r2SCAN+rVV10 predicts that Ba2Sc2Bi2As in I4/mmm has a product of resistivity and electron mean free path along the least favourable axis of 62.9 ×10⁻¹⁶ Ω m².
DFT (r2SCAN) predicts that ScTaB3 in #63 has an elastic constant C11 of 443 GPa, an elastic constant C12 of 118 GPa, an elastic constant C13 of 118 GPa, an elastic constant C22 of 553 GPa, an elastic constant C23 of 72.0 GPa and an elastic constant C33 of 564 GPa.